First-principles data

| crystal | symmetry | method | remark | ΔE<sub>mix</sub> vs. Cmc21 SiS and Cmc21 GeS [meV per atom] |
|---|---|---|---|---|
| ordered Si<sub>0.75</sub>Ge<sub>0.25</sub>S | Cm, #8 | PBEsol+D3(BJ) | doubtful: it includes the strain energy of another functional's geometry | 2.361 |
| SiGe3S4 | Cm | HSE06+D3(BJ) | - | 0.524 |